Simulation summary

At the transition-state theory with Eckart tunneling on r²SCAN-D4//ωB97X-D3(BJ) level, the gas-phase ligand exchange Ru(CH3)Cp(CO)2 + Al(CH3)3 → Ru(CH3)2(CO)2 + Al(CH3)2Cp (remark: not checked against measurements; in ωB97M-V at 300 °C it's limited by the products' separation, so only an upper bound) shows a log₁₀ of the rate coefficient in cm³ molecule⁻¹ s⁻¹ at 100 °C in the high-pressure limit of -34.8, a log₁₀ of the rate coefficient in cm³ molecule⁻¹ s⁻¹ at 200 °C in the high-pressure limit of -29.0, a log₁₀ of the rate coefficient in cm³ molecule⁻¹ s⁻¹ at 300 °C in the high-pressure limit of -25.3 and a log₁₀ of the rate coefficient in cm³ molecule⁻¹ s⁻¹ at 400 °C in the high-pressure limit of -23.0.
At the transition-state theory with Eckart tunneling on PBE0-D3(BJ)//ωB97X-D3(BJ) level, the exchange reaction W(CH₃)₃F₃(g) + Al(CH₃)₃(g) → W(CH₃)₄F₂(g) + Al(CH₃)₂F(g) (remark: not checked against measurements; overstated, as the saddle lies below the reactants) shows a log₁₀ of the rate coefficient in cm³ molecule⁻¹ s⁻¹ at 100 °C in the high-pressure limit of -11.1, a log₁₀ of the rate coefficient in cm³ molecule⁻¹ s⁻¹ at 200 °C in the high-pressure limit of -12.2, a log₁₀ of the rate coefficient in cm³ molecule⁻¹ s⁻¹ at 300 °C in the high-pressure limit of -12.8 and a log₁₀ of the rate coefficient in cm³ molecule⁻¹ s⁻¹ at 400 °C in the high-pressure limit of -13.3.
At the transition-state theory with Eckart tunneling on ωB97M-V//ωB97X-D3(BJ) level, the gas-phase reaction Hf(MeCp)2(CH3)2 + SiH3OSiOSiH3 → Hf(Si(CH3)(OSiH3)2)(MeCp)2(CH3) (second reactant: a molecular model of a twofold Si, which is a silylene; surface modeled: silica) (remark: not checked against measurements; overstated, as the saddle lies below the reactants) shows a log₁₀ of the rate coefficient in cm³ molecule⁻¹ s⁻¹ at 100 °C in the high-pressure limit of -14.2, a log₁₀ of the rate coefficient in cm³ molecule⁻¹ s⁻¹ at 200 °C in the high-pressure limit of -14.7, a log₁₀ of the rate coefficient in cm³ molecule⁻¹ s⁻¹ at 300 °C in the high-pressure limit of -15.0 and a log₁₀ of the rate coefficient in cm³ molecule⁻¹ s⁻¹ at 400 °C in the high-pressure limit of -15.2.
At the transition-state theory with Eckart tunneling on CCSD(T)//ωB97X-D3(BJ) level, the reaction Ti(CH₃)Cl₃(g) + SiHCl₃(g) → Ti(SiCl₃)Cl₃(g) + CH₄(g) (remark: not checked against measurements; its basis overbinds saddles with such heavy atoms, so the barrier is probably too low) shows a log₁₀ of the rate coefficient in cm³ molecule⁻¹ s⁻¹ at 100 °C in the high-pressure limit of -32.0, a log₁₀ of the rate coefficient in cm³ molecule⁻¹ s⁻¹ at 200 °C in the high-pressure limit of -28.5, a log₁₀ of the rate coefficient in cm³ molecule⁻¹ s⁻¹ at 300 °C in the high-pressure limit of -26.3 and a log₁₀ of the rate coefficient in cm³ molecule⁻¹ s⁻¹ at 400 °C in the high-pressure limit of -24.7.